Computed values

| Crystal | System | Theory | Remark | Result |
|---|---|---|---|---|
| surface reaction CH$_2$NN_ads → CH$_2$_ads + N$_2$_ads over Pt(111) | - | rev-vdW-DF2 | not checked against measurements | reaction energy (each species adsorbed separately) -0.86 eV |
| hydroxylated wurtzite ZnO(10$\bar{1}$0) bearing terminal OH, bridging OH and H$_2$O at 3.0, 3.0 and 3.0 per nm² respectively | surface O atom (bonded to H and Zn, and to Ga of the adsorbate; donating an H bond to O; level with the adsorbate-free surface's top heavy atom) beside the adsorbed product of the step O-H* + GaMe3 → O-GaMe2* + CH4, surface coverage 0.75 nm⁻² | PBEsol ΔSCF on r2SCAN+rVV10 geometries | its lab check passed, but had no case like this; the product may have lower forms | core-level O 1s binding energy (from the vacuum level of the adsorbate-free surface, calibrated to one measured line) 535.91 eV; core-level O 1s binding-energy shift (relative to the substrate's own line) 0.87 eV |
| cassiterite (SnO$_2$) | (Zn$_\text{Sn}$ + V$_\text{O}$) complex, charge +1, spin 1/2, about Cs symmetry, nucleus: O with 2 Sn at 2.15 to 2.17 Å and 1 Zn at 2.30 Å, with the most spin | hybrid DFT (HSE06) | - | net p spin on the atom (in its PAW sphere) 0.729 electrons |
| gallium zinc oxide (amorphous, 5 Ga per 1 Zn) | Zn atom (bonded to 4 O; to 3 O without the defect; 2.44 Å from the defect) at an O vacancy holding two H (charge +2; as one H on metal and a hydroxyl; the missing O was bonded to 3 Ga; nearest metals Ga at 1.8 Å, Ga at 1.8 Å, Ga at 2.5 Å, Ga at 3.3 Å and Ga at 3.4 Å) | DFT (r2SCAN) | such values missed their lab check; a learned potential made the glass | quadrupole coupling C_Q of ⁶⁷Zn 30.4 MHz; field-gradient asymmetry η 0.85 |